First-principles data

Task: estimate the r2SCAN, with a whole hole result for Lu2Fe4GeSiC2 in Amm2 (element: C, hole: whole) (remark: may be 1 to 2 eV off in a magnet with no gap).
Answer: first-inflection energy of the carbon K absorption edge with a full 1s core hole 282.3 eV, energy of the first absorption maximum at the carbon K edge in the full-core-hole (FCH) approximation 283.6 eV and C K-edge XANES main peak position with a full core hole 290.3 eV